DFT results

We ran r2SCAN on HSE06 geometries on a substitutional Ni atom in diamond (carbon) (charge 0, spin 1, about C3v symmetry, nucleus: C with 3 C at 1.51 Å and 1 Ni at 1.77 Å, 1.77 Å from the atom with the most spin) (remark: in a test radical the isotropic part was over 25% off the all-electron value) and found that its isotropic ¹³C hyperfine coupling a is -9.20 MHz and its axial ¹³C hyperfine coupling b (A∥ = a + 2b) is -1.61 MHz. We ran HSE06 on Au on Si's site in 4H-SiC (P63mc) (4H polytype, charge -1, spin 1, on the hexagonal site of Si, about Cs symmetry, nucleus: C with 4 Si at 1.87 to 1.89 Å, 4.78 Å from the atom with the most spin, mean of 4 alike) (remark: the ground state is unsure) and found that its isotropic ¹³C hyperfine coupling a is 7.44 MHz, its axial ¹³C hyperfine coupling b (A∥ = a + 2b) is 2.21 MHz, its net spin on the atom (in its Voronoi cell) is 0.038 electrons, its net s spin on the atom (in its PAW sphere) is 0.003 electrons and its net p spin on the atom (in its PAW sphere) is 0.023 electrons.